Computed values

Q: What does PBEsol give for Li2Na2O4Zr (C2/m) (remark: doubtful)?
A: The hole mass (harmonic mean over directions) is 1.401 m_e.

Q: What does r²SCAN give for chlorine incorporated on the fluorine sublattice (ClF) (4-fold site) in CsF5Pb2 (I4/mmm) (1 in every 20 substituted)?
A: The lattice constant c is 14.15 Å, the mean distance from the doped site to its 2 nearest neighbours is 2.758 Å and the change in volume per atom is 4.358 %.

Q: What does PBEsol give for AsBaIn (Pnma)?
A: The density of states within about 0.4 eV of the Fermi level is 0.230 states/eV per atom.

Q: What does r²SCAN give for I substituting for Te (6-fold site) in a sheet of GdTe3 (1 in 24) (remark: doubtful)?
A: The work function is 5.01 eV.

Task: estimate the HSE06 result for aluminum incorporated on the tin sublattice (AlSn) (site 2 of 4) in Au6CuInSn8 (P-3m1) (1 in every 24 substituted).
Answer: substitution energy -0.16 eV

Task: estimate the GFN1-xTB (tight binding) result for As5B6Sb (Pm).
Answer: calculated widest gap near the Fermi level 0.941 eV and calculated gap between filled and empty levels 0.941 eV

Task: estimate the r²SCAN result for Y5Sc3As7P (R3m).
Answer: shear modulus (Hill average) 58.09 GPa, Young's modulus (Hill average) 142.0 GPa, energy of mixing from Y5Sc3As8 and Y5Sc3P8 in the R-3m structure 4.751 meV/atom, Poisson's ratio (Hill average) 0.222, longitudinal speed of sound in a polycrystal 5.632 km/s and transverse speed of sound in a polycrystal 3.366 km/s

Q: What does r2SCAN+rVV10 give for the neutral zirconium vacancy (VZr) in Fe3GeZr2 (P63/mmc) (36 atoms per supercell, pure elements as reference) (remark: doubtful: it includes the strain energy of another functional's geometry)?
A: The defect formation energy is 3.17 eV.

Task: estimate the HSE06 result for iodine incorporated on the tellurium sublattice (ITe) (site 1 of 2) in Ca5SrTe6 (C2/m) (1 in every 18 substituted) (remark: doubtful).
Answer: substitution energy 1.22 eV

Task: estimate the PBEsol result for the (110) surface of Ba3LaO4 (Pmn21) (11.5 Å film).
Answer: density of states within about 0.2 eV of the Fermi level 0.391 states/eV per atom

Task: estimate the PBEsol result for the (100) surface of LaPtPdAl2 (P4/nmm) (8.7 Å film).
Answer: work function 3.94 eV

Measurements on undoped Cu2GeS4Zn (stannite, I-42m) find a band gap of 2.25 eV (300 K, direct).
Task: estimate the r2SCAN+rVV10 result for chromium incorporated on the zinc sublattice (CrZn) in stannite Cu2GeS4Zn (I-42m) (1 in every 5 substituted).
Answer: calculated widest gap near the Fermi level 0.370 eV and calculated gap between filled and empty levels 0.370 eV